First-principles data

We ran r²SCAN on the Sb_Si substitutional defect at the coincidence-site-lattice interface of Si-terminated CoSi₂(111) and Ti(0001) (solute coverage 1 atom per 0.86 nm², 7:12 coincidence cell, 10.9° rotation, Ti strained -2.2% and -2.2%) (remark: not checked against measurements; an idealized interface, with no sites tried inside the Ti; the partner has distorted; the fracture surfaces are metastable; the host has moments that may be an artifact; the interface was relaxed in a higher electronic state; the conductor would break within itself first) and found that its surface segregation energy of the solute from a substitutional site in bulk CoSi₂ to the Ti fracture surface, negative when segregation is favorable is -2.57 eV.
When Ta substituting for Si at the coincidence interface of Si-terminated CoSi2(111) with N-terminated WC-type TaN(0001) (one solute atom per 0.86 nm², matched at 7:12 surface cells, rotated by 10.9°, TaN strained by -2.2% and -2.2%) is calculated with r²SCAN (remark: not checked against measurements; an idealized interface, with no sites tried inside the TaN; a lower structure may exist; the clean interface may be only metastable; the conductor would break within itself first; the fracture surfaces are metastable), the E_seg at the TaN fracture surface vs. a bulk CoSi₂ substitutional site (negative = bound) is -1.84 eV.
We ran r2SCAN+rVV10 on Ru replacing Co at the coincidence interface between the Si-terminated (111) face of CoSi₂ and a graphene bilayer (one solute in every 1.10 nm², 3:7 surface cells coincident, 10.9° twist, graphene lattice strained by 0.1% and 0.1%) (remark: not checked against measurements; an idealized interface, with no sites tried inside the graphene) and found that its free surface segregation energy, bulk CoSi₂ substitutional site → CoSi₂ fracture surface (negative when surface-bound) is -0.49 eV.